DFT results

We ran r2SCAN on V4MoIr5 [P4/mmm] and found that its DOS near E_F (about ±0.2 eV) is 0.927 states/eV per atom.
We ran r2SCAN on the (11-20) surface of Zr2TiVC4 [R3m] (4.7 Å film) and found that its DOS near E_F (about ±0.2 eV) is 0.366 states/eV per atom.
We ran PBEsol+SOC on VPd₂Ag [P4/mmm, tetragonal] and found that its DOS near E_F (about ±0.2 eV) is 0.945 states/eV per atom.
We ran PBEsol on the (001) facet of Ti₄Nb₂Mo [P1̄, triclinic] (18.1 Å slab) and found that its DOS near E_F (about ±0.2 eV) is 1.411 states/eV per atom.